First-principles data

According to r²SCAN, PtCu2 [P-3m1] (remark: without LO-TO splitting) has a top zone-centre optical mode of 248 cm^-1.
According to GGA-PBEsol, CaAuAs [P-6m2] (+4.5% uniaxial strain along [1-100]) (remark: without LO-TO splitting) has a top zone-centre optical mode of 191 cm^-1.
At the PET-OMat-S (machine-learned potential) level, IrPtSn4 [P4/mmm] (remark: without LO-TO splitting) shows a top zone-centre optical mode of 163 cm^-1.
At the rVV10 level, Al4S4TeSe [Cm] (-4.5% biaxial strain in the (100) plane, other dimensions held) (remark: without LO-TO splitting) shows a top zone-centre optical mode of 512 cm^-1.